* GeSi2N4 in R3m, C substituting for N (site 3 of 4), 1 in 16: DFT-PBE (remark: doubtful) net spin moment of the cell 0.375 μB, largest spin moment on one atom 0.132 μB
* W3MoSe8 in P-6m2, neutral W vacancy (site 2 of 2), 36-atom cell: rev-vdW-DF2 (remark: doubtful) net spin moment of the cell 0.425 μB, largest spin moment on one atom 0.039 μB
* nickel gallium sulfide (NiGa2S4), neutral Ga monovacancy in a sheet, 28-atom host supercell: DFT-r2SCAN net spin moment of the cell 5 μB, largest spin moment on one atom 1.197 μB
* BaSrTi2O6 in Cm, neutral Ti vacancy (site 2 of 2), 30-atom cell: DFT-PBEsol net spin moment of the cell 4 μB, largest spin moment on one atom 0.580 μB